Calculated properties

| compound | system | method | remark | result |
|---|---|---|---|---|
| Si(100)-(2×1), with one H on each dimer atom | GeCl4 adsorbed, 1.18 nm² cell | HSE06-D3(BJ)//r2SCAN+rVV10 | not checked against measurements | adsorption energy for molecular (undissociated) adsorption, negative if favourable -0.49 eV |
| otherwise H-covered Si(001)-2×1 | reaction SiH3CH3(g) → SiH3* + CH3* (dissociative adsorption) at the two atoms of one dimer (bare Ge and bare Ge), 2.36 nm² cell | rev-vdW-DF2//r2SCAN+rVV10 | r2SCAN+rVV10 missed its lab check on barriers | transition-state energy relative to the adsorbed state 1.46 eV; TS energy vs. separated reactants 1.01 eV; activation energy of the reverse reaction 2.47 eV; overall energy barrier (largest rise from any state to a later one) 1.46 eV |
| reaction of HF with GaCl2(H2O)–AsH2 (model compound for GaAs) that cleaves the Ga–As linkage in aqueous solution | 3 additional explicit water molecules, 1 M etchant, pathway in which the metal first binds the incoming group | LC-ωPBE-D3(BJ)/SMD//B3LYP-D4 | this method missed its lab check; includes the metal's uptake of water; the metal may hold too few waters | Gibbs energy change ΔG for forming the prereaction complex from the separated reactants at 25 °C 2.6 kJ/mol; ΔG‡(TS1) vs. separated reactants (Ga–F formation + H transfer, 25 °C) 28.5 kJ/mol; ΔG(INT1) at 25 °C relative to separated reactants (scissile bond intact, incoming non-water ligand coordinated to the metal) 2.1 kJ/mol; TS2 free energy referenced to the free reactants (H-transfer step, T = 25 °C) 35.7 kJ/mol; ΔG(IM2) relative to isolated reactants (bond unbroken, new metal-bound group other than H₂O, T = 25 °C) 1.4 kJ/mol; product-complex free energy at 25 °C, referenced to the free reactants -15.4 kJ/mol |
| solid Ti(C5H12N3)2(C5H5)Cl (C5H12N3 has SMILES CN(C)C(=[N-])N(C)C) | molecular solid, space group: P21/c, formula units per primitive cell: 4 | rev-vdW-DF2 | - | shortest intermolecular titanium–carbon contact distance 4.35 Å |
| amorphous form of InGaZnO4 | O atom (neighbours Ga at 1.93 Å (which has 4 O), In at 2.16 Å (5 O), In at 2.17 Å (6 O), In at 2.34 Å (6 O); 2.5 Å from the defect) at an O vacancy (charge 0; the missing O was bonded to 3 In and 1 Ga; nearest metals In at 1.8 Å, In at 2.0 Å, In at 2.2 Å, Ga at 2.4 Å and Ga at 3.3 Å), spectral broadening 1 eV, measured ZnO peak used as the energy calibration standard | r2SCAN with half a core hole | not checked against measurements; a learned potential made the glass | oxygen K-edge photoabsorption cross section at peak 1 of 3 1.14 Mb; O K-edge absorption cross section at the 2nd of 3 peaks 0.91 Mb; O K-edge NEXAFS cross section at the 3rd of 3 maxima 0.89 Mb |
| Sc-V co-doped m-ZrO2 (P21/c), 6.25 cat% Sc and 6.25 cat% V | cell and ions relaxed to zero stress, single Zr28Sc2V2O64 SQS cell | r2SCAN+rVV10 | - | unit-cell angle β 98.8 degrees; cell volume per cation 34.82 Å³ |
| TS1 for cleavage of the Si–N bond of Si(NHSiH3)(OH)2–NHSiH3 (silicon nitride cluster model) by aqueous HF | 3 further explicit waters, etchant at 1 mol/L, associative path; at this point: Si-F forms | B3LYP-D4/C-PCM | - | r(Si–N_leaving) 1.691 Å; absolute value of the imaginary frequency 127 1/cm; r(Si–F, forming) 2.421 Å; angle between the forming bond and the leaving-group bond 80 degrees |
| Chevrel-phase Mo6TlSe8 | structure optimized with r2SCAN | DFT (r2SCAN) | - | resistivity–mean free path product for transport along a, constant-λ approximation 51.8 ×10⁻¹⁶ Ω m²; ρ₀λ product along c (constant mean free path approximation) 43.0 ×10⁻¹⁶ Ω m²; resistivity times electron mean free path (same λ for all states, from the directional mean of the conductivity) 48.5 ×10⁻¹⁶ Ω m² |